DFT results

With r2SCAN meta-GGA, we obtain for LiAg2Ge (Fm-3m) a plasma frequency of 6.81 eV, a rms Fermi velocity of 11.0 ×10⁵ m/s and a resistivity times mean free path of 11.8 ×10⁻¹⁶ Ω m².

Calculations on Ni6Pd2Pt (P42/mnm) with r2SCAN meta-GGA yield a plasma frequency of 5.19 eV, a rms Fermi velocity of 3.72 ×10⁵ m/s, a resistivity times mean free path of 9.70 ×10⁻¹⁶ Ω m², a lowest plasma frequency of 4.88 eV, a highest plasma frequency of 5.33 eV and a resistivity times mean free path along best axis of 9.56 ×10⁻¹⁶ Ω m².

Calculations on trigonal TaVGaC (P-3m1) with r2SCAN meta-GGA yield a plasma frequency of 3.95 eV, a rms Fermi velocity of 4.08 ×10⁵ m/s, a resistivity times mean free path of 14.2 ×10⁻¹⁶ Ω m², a lowest plasma frequency of 2.30 eV, a highest plasma frequency of 4.56 eV and a resistivity times mean free path along best axis of 11.1 ×10⁻¹⁶ Ω m².

Calculations on YAgSn3 (Pbcm) with r2SCAN meta-GGA yield a plasma frequency of 3.94 eV, a rms Fermi velocity of 5.88 ×10⁵ m/s, a resistivity times mean free path of 20.8 ×10⁻¹⁶ Ω m², a lowest plasma frequency of 3.08 eV, a highest plasma frequency of 4.34 eV and a resistivity times mean free path along best axis of 18.0 ×10⁻¹⁶ Ω m².

With r2SCAN meta-GGA, we obtain for PdCuAu2 (P4/mmm) a plasma frequency of 7.07 eV, a rms Fermi velocity of 9.97 ×10⁵ m/s, a resistivity times mean free path of 10.2 ×10⁻¹⁶ Ω m², a lowest plasma frequency of 6.65 eV, a highest plasma frequency of 7.27 eV and a resistivity times mean free path along best axis of 9.95 ×10⁻¹⁶ Ω m².

Calculations on monoclinic Ca2HfTiAs4 (P2/m) with r2SCAN meta-GGA yield a plasma frequency of 2.07 eV, a rms Fermi velocity of 4.78 ×10⁵ m/s, a resistivity times mean free path of 57.1 ×10⁻¹⁶ Ω m², a lowest plasma frequency of 1.78 eV, a highest plasma frequency of 2.31 eV and a resistivity times mean free path along best axis of 46.7 ×10⁻¹⁶ Ω m².

With r2SCAN meta-GGA, we obtain for Zr2FePt3Si4 (P-4m2) a plasma frequency of 2.45 eV, a rms Fermi velocity of 4.19 ×10⁵ m/s, a resistivity times mean free path of 35.6 ×10⁻¹⁶ Ω m², a lowest plasma frequency of 1.85 eV, a highest plasma frequency of 2.71 eV and a resistivity times mean free path along best axis of 29.0 ×10⁻¹⁶ Ω m².

Calculations on tetragonal Sr4YMg5 (P4/mmm) with r2SCAN meta-GGA yield a plasma frequency of 3.60 eV, a rms Fermi velocity of 4.47 ×10⁵ m/s, a resistivity times mean free path of 18.5 ×10⁻¹⁶ Ω m², a lowest plasma frequency of 3.20 eV, a highest plasma frequency of 3.78 eV and a resistivity times mean free path along best axis of 17.1 ×10⁻¹⁶ Ω m².